Simulation summary

When a regular C-C bond with added F near the interface of SiO2 on the polar faces of 4H-SiC (model 4) (1.1 Å into the 4H-SiC from interface 1, the Si face, (0001), of 4H-SiC against SiO2) is calculated with TASK (remark: one site in one model; a metastable level in HSE06; the passivant doesn't stay bonded at the defect; the defect moves or rebonds away from this site; the same calculation in HSE06 missed its lab check), the thermodynamic charge-state transition energy (+1/0) measured from the valence band top of 4H-SiC is 1.21 eV and the thermodynamic charge-state transition energy (0/-1) measured from the valence band top of 4H-SiC is 0.90 eV.